Calculated properties

DFT-PBEsol predicts that Al1 As2 P1 Zn3 (space group #187) has a density of states N(E) averaged over approximately E_F ± 0.2 eV of 0.348 states/eV per atom.
PW91 predicts that BaPbZr2O6 (space group Pmm2) (remark: doubtful) has a conduction-band effective mass of 0.66 m_e.